Q: What does r2SCAN meta-GGA give for Sc4Ir3Ag (R-3m)?
A: The absorption cross section per particle volume (C_abs/V) for a small sphere immersed in water, 400 to 700 nm is 23 μm²/μm³ and the absorption cross section per particle volume (C_abs/V) for a small sphere immersed in water, 700 to 1350 nm is 4.4 μm²/μm³.

Q: What does r2SCAN meta-GGA give for rhombohedral Y₈Pt₃Se₄S (R3̄m, no. 166)?
A: The absorption cross section per particle volume (C_abs/V) for a small sphere immersed in water, 400 to 700 nm is 14 μm²/μm³ and the absorption cross section per particle volume (C_abs/V) for a small sphere immersed in water, 700 to 1350 nm is 17 μm²/μm³.

Task: estimate the r2SCAN meta-GGA result for monoclinic La₈Ag₂Sn (C2/m, no. 12).
Answer: absorption cross section per particle volume (C_abs/V) for a small sphere immersed in water, 400 to 700 nm 20 μm²/μm³ and absorption cross section per particle volume (C_abs/V) for a small sphere immersed in water, 700 to 1350 nm 3.9 μm²/μm³

Q: What does r2SCAN meta-GGA give for tetragonal Ta₄MnCo (I422, no. 97)?
A: The absorption cross section per particle volume (C_abs/V) for a small sphere immersed in water, 400 to 700 nm is 12 μm²/μm³ and the absorption cross section per particle volume (C_abs/V) for a small sphere immersed in water, 700 to 1350 nm is 3.6 μm²/μm³.